Calculated properties

An O atom (bonded to 1 In, 1 Ga and 2 Zn; 3.38 Å from the defect) at an O vacancy holding one H (charge -1; as H on metal; the missing O was bonded to 1 In, 1 Ga and 1 Zn; nearest metals In at 1.9 Å, Ga at 2.1 Å, Zn at 2.1 Å, Ga at 2.8 Å and Ga at 3.2 Å) in amorphous InGaZnO4 was studied in DFT (r2SCAN) (remark: such values missed their lab check; a learned potential made the glass; it may ionize in a larger cell; metals trap two of the electrons, and in HSE06 such forms are almost never as stable as charge +1), where its C_Q(¹⁷O) equals -2.14 MHz and its electric-field-gradient (EFG) asymmetry η equals 0.08.
Within HSE06-D3(BJ)//r2SCAN+rVV10, the reaction O-SiH2(NEt2)* + O → O-SiH(NEt2)* + OH (hydrogen abstraction by a radical; following O-H* + SiH2(NEt2)2 → O-SiH2(NEt2)* + HNEt2; the grafted Si is bonded to one O of the surface) on SiO2(101) surface (α-cristobalite) bearing 4.9 OH/nm² as single silanols (1.63 nm² cell) (remark: not checked against measurements; a lower path may exist; a spin crossing wasn't calculated; the path was followed in a higher electronic state; the saddle may be that of another motion) is found to have an energy barrier measured from the adsorbed state of -0.01 eV, an ETS relative to separated reactants of -0.09 eV, a barrier for the back reaction of the adsorbed products of 6.31 eV and an overall kinetic barrier for reaction and desorption (largest cumulative climb between any state and a later one) of 5.93 eV.